| crystal | system | functional | remark | ETS − E(separated reactants) [eV] | surface reaction barrier starting from the adsorbed state [eV] | ETS(inhibited) − ETS(uninhibited), each at its best site [eV] | adsorbed-product state energy with respect to the isolated reactants [eV] |
|---|---|---|---|---|---|---|---|
| methylated a-SiO2 (SiOCH model) with 2.8 Si-CH3 and 1.4 OH per nm² | reaction O-H* + Ru(tmm)(CO)3 → O-Ru(CO)3(tmm·H)* (Ru(tmm)(CO)3 = tricarbonyl(trimethylenemethane)ruthenium) at a full inhibitor layer of (dimethylamino)dimethyl(octyl)silane (bound by SiMe2(nOct)(NMe2) + H* → SiC10H23* + C2H7N; 0.7 per nm²), 1.45 nm² cell | rev-vdW-DF2//r2SCAN+rVV10 | not checked against measurements; one patch of a glass that a learned potential made; the slab may have a lower form | 2.18 | 2.68 | 1.71 | 1.42 |
| bare Ru(0001) | reaction Ru(chd)(CO)3 → Ru(chd)(CO)2* + CO* (Ru(chd)(CO)3 = tricarbonyl(1,3-cyclohexadiene)ruthenium) at a full inhibitor layer of aniline (bound by aniline → C6H6N* + ½ H2; 1.9 per nm²), less one molecule per cell,, 1.57 nm² cell | r2SCAN+rVV10 | not checked against measurements | -4.44 | 0.05 | -0.37 | -4.88 |